Crystal & System & Method & Remark & Result \\
\hline
non-crystalline In–Ga–Zn oxide with [In]:[Ga]:[Zn] = 5:1:3 & O atom (bonded to 2 In and 2 Zn; 3.46 Å from the defect) at an O vacancy (charge +2; the missing O was bonded to 1 In, 1 Ga and 1 Zn; nearest metals Ga at 1.8 Å, Zn at 2.1 Å, In at 2.4 Å, Zn at 3.3 Å and In at 3.4 Å) & r2SCAN meta-GGA & not checked against measurements; a learned potential made the glass; without the cell's charged background, about 0.2 eV higher per unit of positive charge; with the core hole its sign may differ & initial-state O 1s core-level shift (CLS) from the mean O binding energy in the defect-free film 0.01 eV; ΔE$_B$(O 1s, initial state) with respect to the same site in the defect-free cell -0.27 eV \\
orthorhombic Hf$_{0.5}$Zr$_{0.5}$O$_2$(100) slab supported on non-crystalline SiO$_2$ & Hf atom (bonded to 6 O at 2.02 to 2.16 Å; 2.3 Å from the defect's centre; 6.5 Å into the orthorhombic Hf0.5Zr0.5O2 from the interface) at an O vacancy (charge +2; 5.9 Å into the orthorhombic Hf0.5Zr0.5O2 from the interface) in a stack & HSE06 ΔSCF & atoms' shifts narrowly missed their lab check; one small model of the interface; the alloy is an ordered stand-in; the frozen core made Hf's shifts 21% too large in test molecules & Hf 4f binding energy shift with respect to the same atom without the defect 0.32 eV \\
amorphous indium gallium zinc oxide (In:Ga:Zn = 2:1:3 in atomic ratio) with interstitial oxygen & at a site where it rests at charge 0 as a peroxide ion, with O bonded to Zn at 1.95 Å, Zn at 2.13 Å, In at 2.24 Å, and O bonded to Zn at 2.02 Å, Ga at 2.16 Å, Zn at 2.47 Å & r2SCAN meta-GGA & a learned potential made the glass; not checked against measurements, and a related check on crystals missed; one site in one model & trap level E$_t$ − E$_v$ (-2/0) 0.45 eV \\
near-interface Ga dangling bond (3 × N back bonds) with NH$_2$ added, SiO$_2$ on polar Al$_{0.25}$Ga$_{0.75}$N faces & 0.6 Å into the Al0.25Ga0.75N from interface 1, the metal face, (0001), of Al0.25Ga0.75N against SiO2 & r2SCAN meta-GGA & one site in one model; a lower structure may be missing; the passivant also bonds to other atoms; its depth differs with its charge; the same calculation in HSE06 missed its lab check & thermodynamic charge-state transition energy (+2/0) from the valence band top of Al$_{0.25}$Ga$_{0.75}$N 0.05 eV \\